Calculated properties

Crystal  Symmetry  Theory  Result
Au2 La3 Zn4  #12  r²SCAN  resistivity times mean free path along worst axis 16.6 ×10⁻¹⁶ Ω m²
Al1 In1 Ni2 Pd2 Ti2  #115  r²SCAN  resistivity times mean free path along worst axis 11.8 ×10⁻¹⁶ Ω m²
Ba1 In2 Mg5  #71  r²SCAN  resistivity times mean free path along worst axis 22.6 ×10⁻¹⁶ Ω m²
Co1 Ga1 Sr1 Zn2  #123  r²SCAN  resistivity times mean free path along worst axis 44.7 ×10⁻¹⁶ Ω m²
Cu2 Sc1 Y1  #123  r²SCAN  resistivity times mean free path along worst axis 11.6 ×10⁻¹⁶ Ω m²
Y3ZrFe8  R3m  r²SCAN  resistivity times mean free path along worst axis 23.4 ×10⁻¹⁶ Ω m²; spin polarisation of current 62 %
Ag1 Al1 Mg1  #74  r²SCAN  resistivity times mean free path along worst axis 18.6 ×10⁻¹⁶ Ω m²
La4HfN5  I4  r²SCAN  resistivity times mean free path along worst axis 40.4 ×10⁻¹⁶ Ω m²
Sc3Mg3PdAu2  P-62m  r²SCAN  resistivity times mean free path along worst axis 19.1 ×10⁻¹⁶ Ω m²
Co2GaAl  P4/mmm  r²SCAN  resistivity times mean free path along worst axis 30.5 ×10⁻¹⁶ Ω m²
S2 Se3 Y6 Zn1  #12  r²SCAN  resistivity times mean free path along worst axis 32.5 ×10⁻¹⁶ Ω m²
KTl2Sb  Cmcm  r2SCAN+rVV10  resistivity times mean free path along worst axis 97.4 ×10⁻¹⁶ Ω m²
NiRh2Cu6  P-1  r²SCAN  resistivity times mean free path along worst axis 22.6 ×10⁻¹⁶ Ω m²
Ni1 V1 Zr1  #74  r²SCAN  resistivity times mean free path along worst axis 15.4 ×10⁻¹⁶ Ω m²; spin polarisation of current -1 %
LaCu4Ag8  I4/mmm  r²SCAN  resistivity times mean free path along worst axis 22.1 ×10⁻¹⁶ Ω m²
Sn2 Te3  #62  r2SCAN+rVV10  resistivity times mean free path along worst axis 834 ×10⁻¹⁶ Ω m²